{"compound": "Zr5Cd2B8Bi", "space_group": "P3m1", "method": "r2SCAN", "magnetic moment [μB per atom]": 0.0}